Computed values

Task: estimate the r2SCAN result for YAgGe2 (P4/mmm).
Answer: minimum Ag–Ge interatomic distance 3.01 Å and minimum Y–Ge interatomic distance 3.01 Å

Q: What does r2SCAN give for Rh2PdSi (P4/mmm)?
A: The minimum Rh–Si interatomic distance is 2.44 Å and the nearest-neighbour Pd–Pd distance is 2.82 Å.

Task: estimate the r2SCAN+rVV10 result for C12H18N8O2 (P-1).
Answer: minimum H–N interatomic distance 1.01 Å, minimum C–H interatomic distance 1.09 Å, minimum C–N interatomic distance 1.16 Å, minimum C–O interatomic distance 1.27 Å and nearest-neighbour C–C distance 1.39 Å

Task: estimate the r2SCAN result for ScNi4Al3 (R-3m).
Answer: minimum Ni–Al interatomic distance 2.45 Å and minimum Sc–Ni interatomic distance 2.58 Å

Task: estimate the r2SCAN result for NaScP2O7 (P2_1/c).
Answer: minimum P–O interatomic distance 1.50 Å, minimum Sc–O interatomic distance 2.01 Å and minimum Na–O interatomic distance 2.48 Å

Task: estimate the r2SCAN result for CuZn5 (P-62m).
Answer: minimum Cu–Zn interatomic distance 2.61 Å and nearest-neighbour Zn–Zn distance 2.64 Å

Task: estimate the r2SCAN result for YRu2GeP (I4mm).
Answer: minimum Ru–P interatomic distance 2.31 Å, minimum Ru–Ge interatomic distance 2.44 Å and minimum Y–Ru interatomic distance 3.12 Å

Q: What does r2SCAN give for La3Al2Ge4 (C2/m)?
A: The minimum Al–Ge interatomic distance is 2.51 Å and the minimum La–Ge interatomic distance is 3.09 Å.

Task: estimate the r2SCAN result for GdPt2In (P6_3/mmc).
Answer: minimum Pt–In interatomic distance 2.76 Å and minimum Gd–Pt interatomic distance 3.01 Å

Task: estimate the r2SCAN+U result for LiFeF4 (C2/c).
Answer: minimum Li–F interatomic distance 1.88 Å and minimum Fe–F interatomic distance 1.92 Å

Q: What does r2SCAN+U give for La3Ni2O7 (I4/mmm)?
A: The minimum Ni–O interatomic distance is 1.93 Å and the minimum La–O interatomic distance is 2.37 Å.

Q: What does r2SCAN give for TmRuSi (Pnma)?
A: The minimum Ru–Si interatomic distance is 2.44 Å and the minimum Tm–Ru interatomic distance is 2.89 Å.

Task: estimate the r2SCAN+rVV10 result for AgNpCl6 (R-3).
Answer: minimum Np–Cl interatomic distance 2.53 Å and minimum Ag–Cl interatomic distance 2.68 Å

Task: estimate the r2SCAN result for Zr2Pd3Au4 (C2/m).
Answer: minimum Zr–Pd interatomic distance 2.76 Å, nearest-neighbour Au–Au distance 2.85 Å and minimum Pd–Au interatomic distance 2.85 Å

Q: What does r2SCAN give for Ir4AlB3 (Pmmm)?
A: The minimum Ir–B interatomic distance is 2.11 Å and the minimum Ir–Al interatomic distance is 2.71 Å.

Task: estimate the r2SCAN+rVV10 result for KNpCl6 (R-3).
Answer: minimum Np–Cl interatomic distance 2.52 Å and minimum K–Cl interatomic distance 3.49 Å